| compound | symmetry | theory | result |
|---|---|---|---|
| ZrAuAl2 | Cmcm | r2SCAN | Zr 4d electron count per atom (filled states) 3.2; Zr 4d-band center vs. EF (occupied states) -2.06 eV; Au 5d electron count per atom (filled states) 9.5; Au 5d-band center vs. EF (occupied states) -6.07 eV; Al 3p electron count per atom (filled states) 2.4; Al 3p-band center vs. EF (occupied states) -3.57 eV |
| Mg3Zr13 | Amm2 | r2SCAN | Zr 4d electron count per atom (filled states) 3.2; Zr 4d-band center vs. EF (occupied states) -1.36 eV |
| Cs2YHg3F12 | R-3m | r2SCAN | F 2p electron count per atom (filled states) 5.7; F 2p-band center vs. EF (occupied states) -2.54 eV |
| Ca2PdGa5 | Cmcm | r2SCAN | Pd 4d electron count per atom (filled states) 9.5; Pd 4d-band center vs. EF (occupied states) -3.06 eV; Ga 4s electron count per atom (filled states) 1.2; Ga 4s-band center vs. EF (occupied states) -6.31 eV; Ga 4p electron count per atom (filled states) 2.3; Ga 4p-band center vs. EF (occupied states) -3.23 eV |
| GdY3Au4 | Pm | r2SCAN | Au 5d electron count per atom (filled states) 9.5; Au 5d-band center vs. EF (occupied states) -5.21 eV |
| Sr2Zn4SnGe3 | P-4m2 | r2SCAN | Zn 3d electron count per atom (filled states) 10; Zn 3d-band center vs. EF (occupied states) -7.88 eV; Sn 5s electron count per atom (filled states) 1.7; Sn 5s-band center vs. EF (occupied states) -7.59 eV; Sn 5p electron count per atom (filled states) 3.4; Sn 5p-band center vs. EF (occupied states) -3.29 eV |
| MgPd4Zn2Ge | P4/mmm | r2SCAN | Ge 4p electron count per atom (filled states) 3.1; Ge 4p-band center vs. EF (occupied states) -4.23 eV |
| Y2Rh3Sb | P63/mmc | r2SCAN | Sb 5p electron count per atom (filled states) 3.3; Sb 5p-band center vs. EF (occupied states) -4.25 eV |
| PdPtAuZn | F-43m | r2SCAN | Pd 4d electron count per atom (filled states) 9.5; Pd 4d-band center vs. EF (occupied states) -2.69 eV; Pt 5d electron count per atom (filled states) 9.3; Pt 5d-band center vs. EF (occupied states) -2.86 eV; Au 5d electron count per atom (filled states) 9.7; Au 5d-band center vs. EF (occupied states) -4.44 eV |
| Ca2YW2O8(AsO4) | I41/a | r2SCAN | Y 4d electron count per atom (filled states) 1.1; occupied Y 4d band center relative to the valence band maximum -2.87 eV; W 5d electron count per atom (filled states) 3.1; occupied W 5d band center relative to the valence band maximum -3.77 eV; As 4s electron count per atom (filled states) 0.5; occupied As 4s band center relative to the valence band maximum -8.07 eV |
| MgGeS3 | C2/m | r²SCAN+rVV10 | Ge 4s electron count per atom (filled states) 1.2; occupied Ge 4s band center relative to the valence band maximum -9.91 eV; Ge 4p electron count per atom (filled states) 2.2; S 3p electron count per atom (filled states) 4.8; occupied S 3p band center relative to the valence band maximum -2.14 eV |
| Pt3Cu3Al2 | Pmmm | r2SCAN | Pt 5d electron count per atom (filled states) 9.1; Pt 5d-band center vs. EF (occupied states) -4.07 eV; Cu 3d electron count per atom (filled states) 9.7; Cu 3d-band center vs. EF (occupied states) -3.23 eV; Al 3p electron count per atom (filled states) 2.3; Al 3p-band center vs. EF (occupied states) -5.01 eV |
| Cu2Au6Ge | C2/m | r2SCAN | Ge 4p electron count per atom (filled states) 3.0; Ge 4p-band center vs. EF (occupied states) -4.51 eV |
| Y2Ag5Zn5 | Pmmm | r2SCAN | Y 4d electron count per atom (filled states) 2.4; Y 4d-band center vs. EF (occupied states) -2.06 eV; Ag 4d electron count per atom (filled states) 9.8; Ag 4d-band center vs. EF (occupied states) -5.34 eV; Zn 3d electron count per atom (filled states) 10; Zn 3d-band center vs. EF (occupied states) -7.52 eV |
| Ca3Y3ScS8 | R-3m | r2SCAN | Y 4d electron count per atom (filled states) 2.0; Sc 3d electron count per atom (filled states) 1.7; S 3p electron count per atom (filled states) 5.0; S 3p-band center vs. EF (occupied states) -4.64 eV |
| RbBiCr2O8 | Pnna | r2SCAN | Cr 3d electron count per atom (filled states) 3.9; occupied Cr 3d band center relative to the valence band maximum -3.64 eV; O 2p electron count per atom (filled states) 4.7; occupied O 2p band center relative to the valence band maximum -2.11 eV |